{"compound": "InGaZnO4 in the amorphous state", "system": "Ga atom (with a share of the trapped electrons; neighbours O at 1.89 and 1.95 Å; H at 1.62 Å; nearest metal In at 2.61 Å; 1.59 Å from the defect) at an O vacancy holding one H (charge -1; as H on metal; the missing O was bonded to 1 In, 1 Ga and 1 Zn; nearest metals In at 1.5 Å, Ga at 1.6 Å, Ga at 2.6 Å, Ga at 3.5 Å and Ga at 3.6 Å)", "method": "r2SCAN", "remark": "such values missed their lab check; a learned potential made the glass; the structure isn't a minimum in HSE06; metals trap two of the electrons, and in HSE06 such forms are almost never as stable as charge +1", "⁷¹Ga QCC (C_Q) [MHz]": -23.2, "quadrupolar asymmetry": 0.81}
{"compound": "amorphous Ga2O3", "system": "Ga atom (bonded to 5 O; 2.49 Å from the defect) at interstitial H (charge -1; as H on metal; nearest metals Ga at 1.6 Å, Ga at 1.7 Å, Ga at 2.5 Å, Ga at 2.6 Å and Ga at 3.2 Å)", "method": "HSE06 on r2SCAN geometries", "remark": "such values missed their lab check; a learned potential made the glass; usually not the lowest form at this charge", "⁷¹Ga QCC (C_Q) [MHz]": -11.5}